DFT results

Task: estimate the HSE06 on r2SCAN geometries result for an O atom (bonded to 2 In, 1 Ga and 1 Zn; 3.57 Å from the defect) at interstitial H (charge -1; as H on metal; nearest metals Ga at 1.7 Å, Zn at 2.2 Å, In at 2.2 Å, Zn at 2.8 Å and In at 3.1 Å) in amorphous In-Ga-Zn oxide (In:Ga:Zn = 1:1:2) (remark: such values missed their lab check; a learned potential made the glass; usually not the lowest form at this charge).
Answer: C_Q(¹⁷O) 3.60 MHz

Task: estimate the r2SCAN+rVV10 result for the reaction HF(g) → HF(surface, split or whole) on fluorinated monoclinic HfO2(001), with 7.6 bridging F per nm², after adsorbing 3.8 HF per nm² (1.05 nm² cell) (remark: not checked against measurements; the starting surface has a lower form).
Answer: mean reaction energy between zero coverage and this coverage -1.74 eV and mean energy change of the reaction on going from 1.9 nm⁻² to this coverage -1.69 eV

Task: estimate the DFT-r2SCAN result for one H atom captured by the Ta monovacancy in tantalum nitride (Ta4N5) (#87) (remark: not checked against measurements).
Answer: log₁₀ cv for 50% H trapping at 100 °C (cv in vacancies per host atom) -16.2, log₁₀ cv for 50% H trapping at 400 °C (cv in vacancies per host atom) -9.2 and log₁₀ cv for 50% H trapping at 800 °C (cv in vacancies per host atom) -6.0

Q: What does rev-vdW-DF2 give for the band of the Si-H stretch of SiH bonded to three Si (2 modes per cell) beside the reacting site before the step Ga(CH3)3(g) → Ga(CH3)2* + CH3* (at two bonded surface atoms (bare Si and bare Si)) on otherwise H-covered Si(110) (1.3 nm² cell)?
A: The ω_harm (intensity-weighted mean) is 2080 1/cm.

Q: What does r2SCAN ΔSCF on r2SCAN+rVV10 geometries give for a C atom (bonded to 3 H and C) of intact adsorbed BuOH on monoclinic ZrO2(-111) hydroxylated to 4.5 bridged OH groups/nm² (areal coverage of 0.75 per square nanometer) (remark: not checked against measurements; a bond of the surface opens)?
A: The core-level C 1s binding-energy shift (relative to C bonded to 3 H and C in gaseous BuOH) is -0.66 eV, the initial-state part of the C 1s shift (relative to C bonded to 3 H and C in gaseous BuOH) is 0.52 eV and the final-state (screening) part of the C 1s shift (relative to C bonded to 3 H and C in gaseous BuOH) is -1.18 eV.

Task: estimate the optB88-vdW//rev-vdW-DF2 result for the dissociation of adsorbed H2O into adsorbed OH and H on C2H5-precovered Ru(10-15) (5.9 C2H5 per nm²) (supercell area of 1.35 nm²) (remark: the same calculation in rev-vdW-DF2 missed its lab check on clean surfaces' barriers; the layer has a lower arrangement that the search missed; the search may have missed a lower arrangement of the layer; it binds differently on the clean surface).
Answer: transition-state energy relative to that on the clean surface, both referenced to the gas phase 0.63 eV

Task: estimate the RPBE//r2SCAN+rVV10 result for the reaction N-H* + N-AlMe(OiPr)* → (N)2Al(OiPr)* + CH4 (later ligand exchange; following N-H* + AlMe2(OiPr) → N-AlMe(OiPr)* + CH4; the grafted Al is bonded to one N and two NH2 of the surface) on β-phase Si3N4(0001) at coverages of 6.0 NH2 nm⁻² and 6.0 NH nm⁻² (cell area 1.50 nm²) (remark: not checked against measurements; other bonds change too).
Answer: energy of the separated products relative to the initial state -0.96 eV, reaction energy to the bound products, pre-desorption -0.81 eV and E_des of the gas-phase product -0.15 eV

Task: estimate the rev-vdW-DF2 result for O atom transfer from adsorbed CH3C(O)CHC(CH2)O to the Al-terminated NiAl(100) surface, leaving CH3CCHC(CH2)O* (remark: not checked against measurements).
Answer: ΔEr (each adsorbed species calculated separately) -0.34 eV

Q: What does r2SCAN+rVV10//rev-vdW-DF2 give for *BH3 → *BH2 + *H on Mo(321) predosed with chlorine to 7.2 atoms nm⁻² (supercell area of 1.11 nm²) (remark: the same calculation in rev-vdW-DF2 missed its lab check on clean surfaces' barriers; the layer rearranges into a higher form than its reference, and a lower one may exist)?
A: The activation barrier relative to the adsorbed reactant is 0.01 eV, the Ea,rev (from separately adsorbed products) is 0.61 eV and the transition-state energy relative to that on the clean surface, both referenced to the gas phase is 0.49 eV.

Q: What does HSE06 on r2SCAN geometries give for an O atom (neighbours Zn at 2.05 Å (which has 4 O), In at 2.10 Å (4 O), In at 2.15 Å (6 O), In at 2.17 Å (4 O); 2.68 Å from the defect) at an O vacancy with one H 2.2 Å away (charge -1; as H on metal; the missing O was bonded to 3 In and 1 Ga; the metals nearest to the vacant site are Ga at 1.6 Å, In at 2.2 Å, In at 2.5 Å, In at 2.5 Å and Ga at 3.4 Å) in a-InGaZnO (In:Ga:Zn = 2:1:2) (remark: such values missed their lab check; a learned potential made the glass; it may ionize in a larger cell; metals trap two of the electrons, and in HSE06 such forms are almost never as stable as charge +1)?
A: The C_Q(¹⁷O) is -1.75 MHz and the asymmetry parameter of the nuclear quadrupole interaction is 0.12.

Task: estimate the DFT-PBEsol result for the band of the Si-O stretch of OH bonded to Si (mixed with the bend of OH bonded to Si; motion of the slab's own bonds; 5 modes per cell) at the reacting site before the step O-H* + GaMe3 → O-GaMe2* + CH4 on α-cristobalite SiO2(101) surface with 4.9 single silanol groups per nm² (1.6 nm² surface cell) (remark: such values missed their lab check in r2SCAN+rVV10).
Answer: ω_harm (intensity-weighted mean) 905 1/cm

Q: What does ωB97X-D3(BJ) give for the gas-phase proton-transfer reaction Hf(CH3O)3F + CH3OH → Hf(CH3O)4 + HF?
A: The new Hf–O bond length in the first product is 1.93 Å, the Mayer bond order of the new Hf-O bond in the first product is 0.98, the Hirshfeld charge of Hf in the first product is 0.88 e, the H-F bond length in the second product (bond formed by the reaction) is 0.93 Å and the MBO(H–F) for the new bond in the second product is 0.97.

Q: What does rev-vdW-DF2 give for the band of the Mo-O stretch of O bonded to Mo and two Ti (mixed with the symmetric Mo-O stretch of O bonded to Mo and Ti; one mode per cell) at the reacting site after the step MoO2Cl* → MoO2* + Cl* (earlier: MoO2Cl2 dissociates at its bond to Cl) on bare anatase TiO2(101) surface (1.2 nm² surface cell) (remark: not checked against measurements; the product may have lower forms; less sure, as it couples to atoms that were held)?
A: The out-of-plane IR intensity per cell is 24 km/mol.

Q: What does HSE06 ΔSCF on r2SCAN+rVV10 geometries give for a surface O atom (bonded to H and 3 Cu; 0.1 Å below the adsorbate-free surface's top heavy atom) beside reacted HBr (split into Br (on Cu) and H (on O)) on pristine Cu2O (111) facet (areal coverage of 0.81 per square nanometer) (remark: its lab check passed, but had no case like this; another termination may be more stable; the surface is metastable, as it has a lower form; includes a rearrangement of the slab; other products may be lower)?
A: The O 1s BE (vs. E_vac of the adsorbate-free surface, one-point calibration to experiment) is 537.89 eV and the O 1s BE shift from the substrate signal is 2.22 eV.

Task: estimate the harmonic transition-state theory on r2SCAN+rVV10//rev-vdW-DF2 result for CH3CH2CH2C* → CH3CH2CHC* + H* on Al/Cu-terminated η2-CuAl(001) (axes b < c < a) (remark: the same calculation in rev-vdW-DF2 missed its lab check on barriers).
Answer: lg(k_fwd/s⁻¹) at 200 °C 2.3, lg(k_fwd/s⁻¹) at 300 °C 4.2, lg(k_fwd/s⁻¹) at 400 °C 5.5 and lg(k_rev/s⁻¹) at 300 °C, site-normalised, unit coverages 7.9

Q: What does rev-vdW-DF2 give for an ordered monolayer of the phosphonic acid C12H27O3P (R-PO(OH)2 → RPO3H* + H*, R = dodecyl, H* on a surface anion) on bare tetragonal SrTiO3(001), SrO-ended (3-molecule cell, 4.95 molecules/nm²)?
A: The n(gauche) for the tail bonds is 0 per cell, the average number of bonds between adsorbate and surface, Nb is 4 per molecule and the mean d(O_mol–Sr_surf) is 2.74 Å.

Q: What does r2SCAN+rVV10 on r2SCAN geometries give for cleavage fracture on (110) planes in hafnium carbide (HfC) (#225) (cleavage across an interplanar gap of 1.64 Å, exposing Hf and C atoms on each side) (remark: not checked against measurements)?
A: The ideal work of separation to form two surfaces relaxed with (1×1) periodicity is 8.35 J/m^2, the unrelaxed work of separation (both surfaces combined) is 8.99 J/m^2 and the σ_max of the rigid traction–separation curve (estimated at the r²SCAN peak position) is 52.0 GPa.

Q: What does B3LYP-D4/C-PCM give for the aqueous Ge–H oxidation reaction between CH3C(O)OOH and the Ge(GeH3)F2-H cluster model of Ge (explicit solvation by 3 extra waters, 1 molar etchant, oxidation in more than one elementary step) (remark: this method missed its lab check; ωB97M-V's barriers for Ge and SiGe are far above those from measured etch rates)?
A: The Gibbs free energy rise ΔG (25 °C, between the two barrier-defining points of ωB97M-V) is 101.2 kJ mol⁻¹.

Task: estimate the r2SCAN on HSE06 geometries result for Zn on Ge's site in rutile GeO2 (P42/mnm) (charge +1, spin 3/2, about C2h symmetry, nucleus: Ge with 6 O at 1.82 to 1.93 Å, 1.93 Å from the atom with the most spin, mean of 2 alike).
Answer: ⁷³Ge quadrupolar coupling constant 16.8 MHz and net spin within the atom's Voronoi cell -0.010 electrons

Q: What does HSE06 on r2SCAN geometries give for an O atom (bonded to 4 In; 2.99 Å from the defect) at an O vacancy (charge +2; the missing O was bonded to 3 In and 1 Ga; nearest metals Ga at 2.0 Å, In at 2.3 Å, In at 2.4 Å, In at 2.9 Å and In at 3.5 Å) in amorphous In-Ga-Zn oxide (In:Ga:Zn = 10:1:1) (remark: such values missed their lab check; a learned potential made the glass; includes a lasting rearrangement of the glass; the sign means little, as η is near 1)?
A: The C_Q(¹⁷O) is -2.32 MHz.

Q: What does LAK on r2SCAN geometries give for a Ga atom (bonded to 4 O; 2.47 Å from the defect) at an O vacancy holding one H (charge +1; as H on metal; the missing O was bonded to 3 Ga; nearest metals Ga at 1.7 Å, Ga at 2.3 Å, Ga at 2.5 Å, Ga at 2.9 Å and Ga at 3.3 Å) in a-Ga-Zn-O (cation ratio Ga:Zn = 5:1) (remark: such values missed their lab check; a learned potential made the glass)?
A: The ⁷¹Ga quadrupolar coupling constant C_Q is 20.9 MHz.

Task: estimate the LAK with a full core hole on r2SCAN geometries result for an O atom (neighbours Ga at 1.83 Å (which has 4 O), Ga at 1.83 Å (4 O), In at 2.28 Å (6 O)) in amorphous InGaZnO4 of low density (5.24 g/cm³) (defect-free, quenched sample 7, 1 eV broadening, energy scale calibrated to ZnO's measured peak) (remark: not checked against measurements; a learned potential made the glass).
Answer: O K-edge σ_abs at peak 1 of 3 0.93 Mb, peak absorption cross section at the oxygen K edge (2nd peak out of 3) 0.75 Mb and σ_abs at the 3rd of 3 O K-edge peaks 0.46 Mb

Q: What does BEEF-vdW on rev-vdW-DF2 geometries give for an ordered monolayer of the phosphonic acid C6H2F5O3P (R-PO(OH)2 → RPO3H* + H*, R = pentafluorophenyl, H* on a surface anion) on clean α-Al2O3(0001) surface (2-molecule cell, 2.04 molecules/nm²) (remark: not checked against measurements; protons moved, so the layer isn't quite the equation's product; includes a rearrangement of the surface)?
A: The monolayer formation energy per molecule from the uncoated substrate and the vapor (negative values favorable) is -4.23 eV.

Q: What does HSE06 band edges on the r2SCAN+rVV10 line-up give for the short-circuited TaN(111)/Pca2_1-Hf0.5Zr0.5O2(001)/TaN(111) heterostructure with each electrode terminated by its Ta plane (8 cation planes thick, ordered alloy, rock-salt TaN strained to fit the film, abrupt single-domain model, polarization counted from cubic fluorite, with 1/2 O removed and 1/2 F added for each outermost cation at its top interface, polarized away from the top interface) (remark: this method missed its lab check)?
A: The n-type Schottky barrier with polarisation pointing away from the interface is 1.63 eV, the electron injection barrier at the electrode to which the polarization points is 2.19 eV, the Φp (P pointing away from the interface) is 4.16 eV and the hole injection barrier at the electrode to which the polarization points is 3.60 eV.